Calculated properties

Q: What does HSE06 give for calcite-type VBO₃ (temperature: 300)?
A: The HSE06-BTE ratio of four-phonon to total scattering for heat-conducting modes at T = 300 K is 3.2 %, the phonon mean free path at 50% cumulative lattice thermal conductivity at 300 K (BTE, HSE06) is 45.2 nm and the ΔκL/κL from natural to isotopically pure composition (HSE06, 300 K) is 0.9 %.

Q: What does r²SCAN+rVV10 give for the PF₃(043) surface (space group Pnma)?
A: The specific surface energy is 0.08 J m⁻².

Task: estimate the r²SCAN result for HfScN₂ (space group P6₃/mmc).
Answer: theoretical density 9.11 g/cm³, energy relative to the most stable decomposition products 24 meV atom⁻¹, cohesive energy of the solid 7.11 eV atom⁻¹ and DOS at EF 0.17 per eV per atom

Task: estimate the r²SCAN result for Ga₁₁CoSc₃ (space group P4/mmm).
Answer: net spin moment 0.00 Bohr magnetons per atom

Q: What does r²SCAN+rVV10 give for the AgSi₂As₃(13-3) surface (space group Cc)?
A: The specific surface energy is 0.70 J m⁻².

Task: estimate the r²SCAN+rVV10 result for the ordered Ta₀.₇₅Nb₀.₂₅S₂(010) surface (space group Imm2).
Answer: specific surface energy 0.20 J m⁻²

Task: estimate the r²SCAN+U result for Ba2Pb2Mn3O10 (space group Cmce).
Answer: theoretical density 7.17 g/cm³ and energy relative to the most stable decomposition products 54 meV atom⁻¹

Q: What does r²SCAN give for the LiNa₅B₆O₁₂(11-2) surface (space group C2)?
A: The specific surface energy is 0.32 J m⁻².